Calculated properties

AlN in P63mc, Co on Al's site at the threading screw (c-type) dislocation, Burgers vector [0001], line along [0001], lowest core structure found, one defect per 10.0 Å of line | HSE06 on r²SCAN geometries (remark: the same calculation in r2SCAN missed its lab check in Si) | binding energy to the dislocation (positive if they attract, Fermi level 1.8 eV above the valence band) 2.05 eV | binding energy to the dislocation (positive if they attract, Fermi level 3.94 eV above the valence band) 1.75 eV
CSi in F-43m, Ga on Si's site at the Si core of the Lomer edge dislocation, Burgers vector 1/2⟨110⟩, line along ⟨110⟩, glide plane (001), core structure: 5/7 ring, one defect per 12.3 Å of line | r2SCAN (remark: this method missed its lab check in Si; the crystal between the cell's cores is strongly sheared) | binding energy to the dislocation (positive if they attract, charge -1) 0.74 eV | binding energy to the dislocation (positive if they attract, charge 0) 0.92 eV
Si in Fd-3m, interstitial Co at the perfect screw dislocation, Burgers vector 1/2⟨110⟩, line along ⟨110⟩, core structure: glide set, reconstructed with a double period, one defect per 15.4 Å of line | HSE06 on r²SCAN geometries (remark: the same calculation in r2SCAN missed its lab check; for the charge and state that HSE06 prefers; the clean core has a lower form, which was corrected for) | binding energy to the dislocation (positive if they attract, charge +1) 0.07 eV | binding energy to the dislocation (positive if they attract, charge 0) 0.57 eV | binding energy to the dislocation (positive if they attract, charge -1) 1.06 eV
Mo in Im-3m, interstitial He at the ⟨100⟩ edge dislocation, Burgers vector ⟨100⟩, line along ⟨011⟩, glide plane (011), one defect per 8.9 Å of line | PBEsol (remark: the same calculation in r2SCAN missed its lab check in other metals) | binding energy to the dislocation (positive if they attract) 2.99 eV
AsGa in F-43m, Be on Ga's site at the As core of the Lomer edge dislocation, Burgers vector 1/2⟨110⟩, line along ⟨110⟩, glide plane (001), core structure: 5/7 ring, one defect per 16.0 Å of line | r2SCAN (remark: this method missed its lab check in Si; includes the potential of a charged line, which depends on the cell; the crystal between the cell's cores is strongly sheared) | binding energy to the dislocation (positive if they attract, Fermi level 0.24 eV above the valence band) 0.54 eV | binding energy to the dislocation (positive if they attract, Fermi level 0.37 eV above the valence band) 0.54 eV
GaSb in F-43m, interstitial H at the Sb core of the 90° Shockley partial, Burgers vector 1/6⟨112⟩, line along ⟨110⟩, glide plane (111), core structure: glide set, with the double-period reconstruction, one defect per 17.3 Å of line | r2SCAN (remark: this method missed its lab check in Si; includes the potential of a charged line, which depends on the cell) | binding energy to the dislocation (positive if they attract, Fermi level 0.07 eV above the valence band) 0.72 eV | binding energy to the dislocation (positive if they attract, Fermi level 0.35 eV above the valence band) 1.42 eV
Ge in Fd-3m, Se on Ge's site at the 30° Shockley partial, Burgers vector 1/6⟨112⟩, line along ⟨110⟩, glide plane (111), core structure: glide set, with its core atoms paired along the line, one defect per 16.1 Å of line | r2SCAN (remark: this method missed its lab check in Si) | binding energy to the dislocation (positive if they attract, Fermi level 0.09 eV above the valence band) 0.82 eV | binding energy to the dislocation (positive if they attract, Fermi level 0.23 eV above the valence band) 0.97 eV
GaN in P6_3mc, Mn on Ga's site at the threading edge (a-type) dislocation, Burgers vector 1/3⟨11-20⟩, line along [0001], glide plane (1-100), core structure: 8 ring, one defect per 10.4 Å of line | r2SCAN (remark: this method missed its lab check in Si; the clean core has a lower form, which was corrected for) | binding energy to the dislocation (positive if they attract, Fermi level 0.5 eV above the valence band) 1.83 eV | binding energy to the dislocation (positive if they attract, Fermi level 2.03 eV above the valence band) 1.36 eV
InP in F-43m, Te on P's site at the In core of the 30° Shockley partial, Burgers vector 1/6⟨112⟩, line along ⟨110⟩, glide plane (111), core structure: glide set, with its core atoms paired along the line, one defect per 16.7 Å of line | HSE06 on r²SCAN geometries (remark: the same calculation in r2SCAN missed its lab check in Si; includes the potential of a charged line, which depends on the cell) | binding energy to the dislocation (positive if they attract, Fermi level 0.83 eV above the valence band) 0.38 eV | binding energy to the dislocation (positive if they attract, Fermi level 1.33 eV above the valence band) 0.38 eV
SeZn in F-43m, Na on Zn's site at the Zn core of the 30° Shockley partial, Burgers vector 1/6⟨112⟩, line along ⟨110⟩, glide plane (111), core structure: glide set, unreconstructed, one defect per 16.0 Å of line | r2SCAN (remark: this method missed its lab check in Si; includes the potential of a charged line, which depends on the cell) | binding energy to the dislocation (positive if they attract, Fermi level 0.57 eV above the valence band) 0.93 eV | binding energy to the dislocation (positive if they attract, Fermi level 1.56 eV above the valence band) 0.93 eV
Ta in Im-3m, S on Ta's site at the 1/2⟨111⟩ 71° mixed dislocation, Burgers vector 1/2⟨111⟩, line along ⟨111⟩, glide plane (110), one defect per 8.5 Å of line | RPBE on PBEsol geometries (remark: the same calculation in r2SCAN missed its lab check) | binding energy to the dislocation (positive if they attract) 1.69 eV
CdTe in F-43m, Na on Cd's site at the perfect screw dislocation, Burgers vector 1/2⟨110⟩, line along ⟨110⟩, core structure: shuffle set, in the middle of a six-membered ring, one defect per 18.5 Å of line | r2SCAN (remark: this method missed its lab check in Si) | binding energy to the dislocation (positive if they attract, charge -1) 0.58 eV
AlSb in F-43m, Cu on Al's site at the Sb core of the 30° Shockley partial, Burgers vector 1/6⟨112⟩, line along ⟨110⟩, glide plane (111), core structure: glide set, with its core atoms paired along the line, one defect per 17.5 Å of line | r2SCAN (remark: this method missed its lab check in Si; includes the potential of a charged line, which depends on the cell) | binding energy to the dislocation (positive if they attract, charge -2) 0.59 eV | binding energy to the dislocation (positive if they attract, charge -1) 0.72 eV
BAs in F-43m, Ge on B's site at the B core of the 90° Shockley partial, Burgers vector 1/6⟨112⟩, line along ⟨110⟩, glide plane (111), core structure: glide set, with the double-period reconstruction, one defect per 13.5 Å of line | HSE06 on r²SCAN geometries (remark: the same calculation in r2SCAN missed its lab check in Si; includes the potential of a charged line, which depends on the cell) | binding energy to the dislocation (positive if they attract, charge +1) 1.62 eV
GaP in F-43m, interstitial Ni at the Ga core of the Lomer edge dislocation, Burgers vector 1/2⟨110⟩, line along ⟨110⟩, glide plane (001), core structure: 5/7 ring, one defect per 15.4 Å of line | HSE06 on r²SCAN geometries (remark: the same calculation in r2SCAN missed its lab check in Si; includes the potential of a charged line, which depends on the cell; the crystal between the cell's cores is strongly sheared) | binding energy to the dislocation (positive if they attract, Fermi level at mid-gap, charge +1 at the core and 0 in the bulk) 0.69 eV | binding energy to the dislocation (positive if they attract, charge +1) 1.11 eV
TeZn in F-43m, interstitial H at the Te core of the 30° Shockley partial, b = 1/6⟨112⟩, ξ ∥ ⟨110⟩, slip plane (111), lowest-energy core configuration found, one defect every 17.3 Å along the line | HSE06 on r²SCAN geometries (remark: the same calculation in r2SCAN missed its lab check in Si; includes the potential of a charged line, which depends on the cell) | binding energy to the dislocation (positive if they attract, charge +1) 1.46 eV | binding energy to the dislocation (positive if they attract, charge -1) 0.09 eV
Pt in Fm-3m, Nb on Pt's site at the 1/2⟨110⟩ 60° dislocation, Burgers vector 1/2⟨110⟩, line along ⟨110⟩, glide plane (111), one defect per 8.3 Å of line | PBEsol (remark: the same calculation in r2SCAN missed its lab check in other metals) | binding energy to the dislocation (positive if they attract) 0.11 eV
AlAs in F-43m, Mn on Al's site at the As core of the perfect 60° dislocation, Burgers vector 1/2⟨110⟩, line along ⟨110⟩, glide plane (111), core structure: glide set, with a 5/7 ring and a single period, one defect per 16.1 Å of line | r2SCAN (remark: this method missed its lab check in Si) | binding energy to the dislocation (positive if they attract, charge 0) 0.91 eV
Nb in Im-3m, P on Nb's site at the 1/2⟨111⟩ screw dislocation, Burgers vector 1/2⟨111⟩, line along ⟨111⟩, one defect per 8.5 Å of line | RPBE on PBEsol geometries (remark: the same calculation in r2SCAN missed its lab check in other metals) | binding energy to the dislocation (positive if they attract) 0.59 eV
Ni in Fm-3m, Nb on Ni's site at the 1/2⟨110⟩ edge dislocation, slip vector 1/2⟨110⟩ on (111), line sense along ⟨112⟩, one defect per 8.7 Å of dislocation length | RPBE (remark: the same calculation in r2SCAN missed its lab check) | binding energy to the dislocation (positive if they attract) 0.45 eV
AlP in F-43m, interstitial Zn at the P core of the 30° Shockley partial, Burgers vector 1/6⟨112⟩, line along ⟨110⟩, glide plane (111), core structure: glide set, with its core atoms paired along the line, one defect per 15.5 Å of line | dielectric-dependent r²SCAN hybrid on r²SCAN geometries (remark: the same calculation in r2SCAN missed its lab check in Si) | binding energy to the dislocation (positive if they attract, Fermi level at mid-gap, charge 0 at the core and +2 in the bulk) 2.10 eV
Ag in Fm-3m, Cr on Ag's site at the 1/2⟨110⟩ edge dislocation, slip vector 1/2⟨110⟩ on (111), line sense along ⟨112⟩, one defect per 9.9 Å of dislocation length | RPBE on PBEsol geometries (remark: the same calculation in r2SCAN missed its lab check; only the best place tried, as it's hardly bound or is repelled) | binding energy to the dislocation (positive if they attract) -0.01 eV
Al in Fm-3m, Os on Al's site at the 1/2⟨110⟩ edge dislocation, slip vector 1/2⟨110⟩ on (111), line sense along ⟨112⟩, one defect per 9.8 Å of dislocation length | RPBE on PBEsol geometries (remark: the same calculation in r2SCAN missed its lab check) | binding energy to the dislocation (positive if they attract) 0.22 eV